Task: estimate the r²SCAN result for Co4ZnSi3(2-1-13) [R3].
Answer: surface formation energy 2.06 J/m2

Q: What does r²SCAN give for the (10-17) surface plane of LiNO3 (lithium nitrate) [R-3c]?
A: The surface formation energy is 0.27 J/m2.

Task: estimate the r²SCAN result for SrPd4Si(011) [Pnma].
Answer: surface formation energy 1.13 J/m2

Q: What does r2SCAN+rVV10 give for the (010) surface of HgCd2Te2S [Cmc21]?
A: The surface formation energy is 0.32 J/m2.